Computed values

(110) surface of molybdenum with a 2×1 superstructure of oxygen in threefold hollows at half-monolayer coverage, surface Mo atom (bonded to O and 10 Mo, and to O of the adsorbate; 1.0 Å below the adsorbate-free surface's top heavy atom) beside intact adsorbed benzaldehyde, surface coverage 0.89 nm⁻² by PBEsol ΔSCF on r2SCAN+rVV10 geometries (remark: its lab check passed, but had no case like this) → core-level Mo 3d5/2 binding energy (from the Fermi level, calibrated to one measured line) 228.22 eV, core-level Mo 3d5/2 binding-energy shift (relative to the substrate's own line) 0.33 eV